Computed values

r²SCAN+rVV10 predicts that ordered Mg₀.₂₅Cd₀.₂₅Zn₀.₅Te (103) (I4̄2m) has a surface energy σ of 0.54 J/m².
DFT (r2SCAN) predicts that Li₂HgSiSe₄ (001) (I4̄2m) has a surface energy σ of 0.39 J/m².
r²SCAN+rVV10 gives Li₂SrGeSe₄ (001) (I4̄2m) a surface energy σ of 0.62 J/m².
r²SCAN+rVV10 gives the (010) surface of HfTi2Ge (Cmcm) a surface energy σ of 2.15 J/m².